DFT results

YPdAl (space group No. 62) by r2SCAN with the coupling to phonons → Sommerfeld coefficient γ in r2SCAN, with any correction for spin-orbit coupling 4.40 mJ/(mol K²)
Y5Bi4Se (space group No. 87) by Eliashberg theory (on r2SCAN's linear response, with PBEsol's spin-orbit correction) → Sommerfeld coefficient γ in r2SCAN, with any correction for spin-orbit coupling 7.44 mJ/(mol K²), superconducting temperature by anisotropic Eliashberg theory in r2SCAN, with any correction for spin-orbit coupling 0.0 K, electron-phonon coupling λ 0.21, superconducting temperature by isotropic Eliashberg theory 0.0 K, product of λ and the phonons' mean square energy in r2SCAN, with any correction for spin-orbit coupling 44 meV², logarithmic mean energy of the phonons that couple in r2SCAN, with any correction for spin-orbit coupling 12.8 meV
Cu3SbSe4 (space group I-42m) by Eliashberg theory (on r2SCAN's linear response, with PBEsol's spin-orbit correction) → Sommerfeld coefficient γ in r2SCAN, with any correction for spin-orbit coupling 5.48 mJ/(mol K²), superconducting temperature by anisotropic Eliashberg theory in r2SCAN, with any correction for spin-orbit coupling 0.0 K, electron-phonon coupling λ 0.21, superconducting temperature by isotropic Eliashberg theory 0.0 K, product of λ and the phonons' mean square energy in r2SCAN, with any correction for spin-orbit coupling 43 meV², logarithmic mean energy of the phonons that couple in r2SCAN, with any correction for spin-orbit coupling 11.0 meV
Sc2AsTe (space group No. 166) by Eliashberg theory (on r2SCAN's linear response, with PBEsol's spin-orbit correction) → Sommerfeld coefficient γ in r2SCAN, with any correction for spin-orbit coupling 5.67 mJ/(mol K²), superconducting temperature by anisotropic Eliashberg theory in r2SCAN, with any correction for spin-orbit coupling 0.0 K, electron-phonon coupling λ 0.26, superconducting temperature by isotropic Eliashberg theory in r2SCAN, with any correction for spin-orbit coupling 0.0 K, product of λ and the phonons' mean square energy in r2SCAN, with any correction for spin-orbit coupling 123 meV², logarithmic mean energy of the phonons that couple in r2SCAN, with any correction for spin-orbit coupling 19.5 meV